K4Na4SOSe2 (I4mm, No. 107) / LAK (remark: doubtful: the cell and its end members may not have kept one structure) / alloy formation enthalpy from the P4mm parent compounds K2Na2SSe and K2Na2OSe: 0.849 meV atom⁻¹